Simulation summary

| crystal | symmetry | case | functional | remark | result |
|---|---|---|---|---|---|
| a-InGaZnO (In:Ga:Zn = 2:1:1) | - | O atom (bonded to 1 In and 2 Ga; to 1 In, 2 Ga and 1 Zn without the defect; 2.08 Å from the defect) at an O vacancy (charge 0; the missing O was bonded to 2 In, 1 Ga and 1 Zn; nearest metals Ga at 2.2 Å, Zn at 2.2 Å, In at 2.3 Å, In at 2.6 Å and In at 3.0 Å) | HSE06 on r²SCAN geometries | such values missed their lab check; a learned potential made the glass; includes a lasting rearrangement of the glass | oxygen-17 quadrupolar coupling C_Q 3.70 MHz |
| bare, unpassivated (101) surface of the anatase polymorph of TiO2 | - | C atom (bonded to 3 H and Al, and to Ti of the surface) of intact adsorbed AlMe3, coverage 0.86 per nm² | r²SCAN on r²SCAN+rVV10 geometries | - | atoms-in-molecules (AIM) charge on C in the ground state -0.73 e; C Bader charge (core-hole state, incl. hole charge) -1.39 e; increase in the adsorbate's Bader electron population with the core hole (an overestimate of the charge transfer) 0.24 |
| wurtzite gallium nitride | - | iron-nitrogen pair (Fe_Ga–N_i), net spin 4 μB at charge +2 and 3 μB at charge +1 | r²SCAN + one-dimensional multiphonon theory with HSE06 coupling | the spin is unsure; may be a broken-symmetry spin state; one charge would lose its carrier to a band; from an extrapolated curve; other routes probably dominate; such values missed their lab check badly, and real capture can be far faster | electron capture cross section by direct multiphonon emission at 300 K for the defect in charge state +2 3.6e-22 cm² |
| IrO2 | P42/mnm | Cl migration by the interstitial mechanism, at rest Cl takes a site of O and pushes that atom out, in the fastest direction, along [001], under 1 bar each of HCl and H2, as if the solution stayed dilute and no compound formed | r²SCAN+rVV10 + harmonic transition-state theory on rescaled r²SCAN geometries and vibrations | not checked against measurements; one saddle of the network is mostly a move of host atoms, with an assumed prefactor; an unconverged hop may be higher; a lower path may have been missed; reaching this path from the most stable site may cost more | base-10 logarithm of the permeability in atoms per meter per second at 100 °C -84.0; base-10 logarithm of the permeability in atoms per meter per second at 400 °C -39.0; base-10 logarithm of the permeability in atoms per meter per second at 800 °C -18.1 |
| In on Al's site near the interface of amorphous Al2O3 on amorphous In3GaZn2O8 | - | 0.3 Å into the amorphous Al2O3 from interface 1, at a site bonded to 4 O | TASK | one site in one model; one charge is only metastable; the glass itself may hold the carrier; a charge may be bound only by the small cell; the same calculation in HSE06 missed its lab check | E(+1/0) − E_V, with E_V of amorphous In3GaZn2O8 -0.25 eV |
| oxygen vacancy with 2 incorporated chlorine atoms near the interface of amorphous SiO2 on amorphous InGaZnO4 | - | 1.3 Å into the amorphous InGaZnO4 from interface 1 | r²SCAN | one site in one model; shallow levels aren't counted; includes a wider rearrangement of the stack; its depth differs with its charge | most stable defect charge state with the Fermi energy at the amorphous InGaZnO4 valence-band edge 2 e; stable charge state at the CBM of amorphous InGaZnO4 0.00 e |
| Al2O3 film on the GaN(0001) substrate | - | O atom (bonded to 1 H at 0.97 Å and 2 Al at 1.81 to 2.01 Å; bonded to the added H; 2.9 Å into the amorphous Al2O3 from the interface at the Ga face (0001) of GaN) at interstitial H (charge +1; 2.6 Å into the amorphous Al2O3 from the interface at the Ga face (0001) of GaN) in a stack | HSE | one small model of the interface; the glass has partly ordered | oxygen partial atomic charge (IAO scheme, ground state) -0.74 e |
| amorphous In-Zn oxide (In:Zn = 1:3) | - | O atom (neighbours Zn at 2.06 Å (which has 3 O), In at 2.12 Å (5 O), In at 2.17 Å (5 O), In at 2.33 Å (6 O); 2.72 Å from the defect) at an O vacancy (charge 0; the missing O was bonded to 1 In and 3 Zn; nearest metals Zn at 1.6 Å, Zn at 1.8 Å, Zn at 1.8 Å, In at 2.6 Å and Zn at 3.1 Å) | HSE06 on r²SCAN geometries | such values missed their lab check; a learned potential made the glass | oxygen-17 quadrupolar coupling C_Q -3.98 MHz; η_Q 0.40 |
| N_O defect in a-In-Ga-O (In/Ga = 1/5) | - | at an O site originally bonded to Ga at 1.86 Å, Ga at 1.89 Å, In at 2.08 Å | r²SCAN | a learned potential made the glass; not checked against measurements, and a related check on crystals missed; one site in one model; includes a lasting rearrangement of the glass | E(1−/1+) - E_VBM 0.86 eV |
| α-cristobalite SiO2(101) with a single-silanol density of 4.9 nm⁻² | - | band of the rock of OH2 bonded to La (mixed with the wag of OH2 bonded to La; one mode per cell) at the reacting site after the step La-O-H* + Hf(NMe2)4 → La-O-Hf(NMe2)3* + HNMe2 (earlier: LaCp3 binds at O-H and loses Cp as CpH, then H2O replaces the grafted group's Cp with OH, releasing CpH (twice)), 1.6 nm² cell | r²SCAN+rVV10 | not checked against measurements; other bonds also changed, which the equation doesn't show; the product may have lower forms | IR intensity per cell with the field normal to the surface 96 km/mol |
| wurtzite GaN with Zn on 8.33% of the cation sites and Zr on 8.33% of the cation sites | - | (0001) film at +2% biaxial strain, one quasi-random Ga40Zn4Zr4N48 cell, single domain | r²SCAN | the same calculation in r2SCAN+rVV10 missed its lab check | effective thin-film piezoelectric coefficient d33,f (substrate-clamped, along the surface normal) 4.80 pm/V |
| wurtzite aluminum nitride | - | chlorine incorporated on the nitrogen sublattice, net spin 0 μB at charge 0 and 1 μB at charge -1 | r²SCAN + one-dimensional multiphonon theory with HSE06 coupling | such values missed their lab check badly, and real capture can be far faster | electron capture cross section by direct multiphonon emission at 300 K for the defect in charge state 0 1e-19 cm² |
| gas-phase dissociation NbCl4(OtBu)⁻ → NbCl4⁻ + OtBu | - | - | ωB97M-V//ωB97X-D3(BJ) | not checked against measurements | energy change on dissociation at 0 K 3.56 eV |
| diamond (carbon) | - | cobalt at a substitutional site, charge -2, spin 3/2, about Td symmetry, nucleus: C with 4 C at 1.52 to 1.55 Å, 3.92 Å from the atom with the most spin, mean of 12 alike | r²SCAN on HSE06 geometries | - | ∫(ρ↑ − ρ↓) dV over the atom's Voronoi cell 0.019 electrons |
| aluminum interfacial diffusion at the coincidence-lattice interface of Mo(110) against Ta-terminated WC-type TaN(0001) | - | matched at 15:14 surface cells, rotated by 0.4°, TaN strained by 1.4% and -0.7% | RPBE | the same calculation in r2SCAN missed its lab check; an idealized interface | Al_Mo–V_Mo pair migration barrier along [-111] 1.73 eV; Al_Mo–V_Mo pair migration barrier along [1-12] 1.42 eV |
| ZB gallium arsenide | - | boron-oxygen pair (B_Ga–O_As), charge 0, spin 1/2, about C3v symmetry, nucleus: Ga with 4 As at 2.45 to 2.47 Å, 3.61 Å from the atom with the most spin, mean of 3 alike | r²SCAN on HSE06 geometries | this charge is never the stable one; the isotropic part lacks core polarization; in a test radical the isotropic part was over 25% off the all-electron value | isotropic hyperfine parameter a(⁶⁹Ga) 299 MHz; Ga-69 dipolar hyperfine constant A_dip (A∥ = A_iso + 2A_dip) 8.89 MHz |
| sinoite (disilicon dinitride oxide) | - | phosphorus incorporated on the silicon sublattice, net spin 1 μB at charge 0 and 0 μB at charge -1 | DD-r²SCAN | one charge is never the lowest (negative U); it has rearranged away from the named sites | offset ΔQ of the potential energy curve minima for charge states 0 and -1 6.85 amu^½ Å; largest shift in atomic position between the relaxed 0 and -1 charge states 1.02 Å |
| missing oxygen atom in amorphous In-Ga oxide with an In-to-Ga atomic ratio of 2:1 | - | 180-atom sample no. 7, Fermi level at the conduction band minimum, against ½O2 | HSE06 (relaxed in HSE06) | a learned potential made the glass; not checked against measurements; corrected for the glass's own relaxation | min. E_f over sites (charge state +2) 1.40 eV |
| amorphous In-Ga-Zn oxide (In:Ga:Zn = 1:3:2) | - | O atom (bonded to 3 Ga; 1.80 Å from the defect) at an O vacancy (charge 0; the missing O was bonded to 3 Ga; nearest metals Ga at 1.6 Å, Ga at 2.5 Å, Zn at 2.6 Å, Ga at 2.6 Å and Ga at 3.3 Å) | r²SCAN | such values missed their lab check; a learned potential made the glass | oxygen-17 quadrupolar coupling C_Q 5.47 MHz; η_Q 0.15 |
| bare Ir(111) | - | ordered monolayer of the amine C18H39N (R-NH2 → RNH2*, R = octadecyl) | rev-vdW-DF2 | this kind of calculation missed its lab check | energetically most favorable coverage on a per-molecule basis (out of 3.93, 4.49 and 5.24) 3.93 molecules/nm² |
| Al0.25Ga0.75N grown pseudomorphically on GaN(0001) | - | Al atom (bonded to 3 N at 1.87 to 1.90 Å; 1.9 Å from the defect's centre; 6.2 Å into the Al0.25Ga0.75N from the interface at the N face (000-1) of GaN) at an N vacancy (charge 0; spin moment 1 μB; 6.1 Å into the Al0.25Ga0.75N from the interface at the Ga face (0001) of GaN) in a stack | PBEsol ΔSCF on HSE06 geometries | atoms' shifts narrowly missed their lab check; one small model of the interface; the alloy is an ordered stand-in; the mean of any spin-split line; includes a move of the unpaired electrons, which photoemission may not show; the frozen core made Al's shifts 12% off in test molecules | Al 2p XPS peak shift towards higher binding energy from the mean peak position inside defect-free Al0.25Ga0.75N 0.03 eV |
| a bilayer of α-In2Se3-type Ga2Te3 (fourfold side up) on α-In2Se3-type Ga2Te3 (fourfold side down) midway between AbBcA BcAaB and AbBcA CaBbC stacking | - | sites lettered from the bottom, anions in capitals | rev-vdW-DF2 | not checked against measurements; rough, as the gap is nearly or fully closed; a layer's own planes slip at some shifts, so it may keep its form only by symmetry; sensitive to the choice of valence shells | interlayer gap Δz between the interfacial atomic planes 2.943 Å |
| zincblende Si0.5Ge0.5 | - | tungsten incorporated on the silicon sublattice, an ordered alloy, in its lowest form at each charge | r²SCAN | not checked against measurements | principal value of the isotropic elastic dipole tensor, P, for q = 0 (positive = expansive) 3.8 eV |
| aqueous-phase reaction in which ClO⁻ oxidizes the Ge-Ge bond of the germanium model cluster Ge(GeH3)3-GeH3 | - | 3 further explicit waters, etchant at 1 mol/L, one-step oxidation | ωB97M-V/C-PCM//B3LYP-D4 | this method missed its lab check; the change with temperature is unreliable; only the oxidant's O transfer was searched, and its Cl transfer may be much faster; ωB97M-V's barriers for Ge and SiGe are far above those from measured etch rates | log10 of the per-bond transition state theory rate in s⁻¹ at 80 °C in 1 M etchant -5.6 |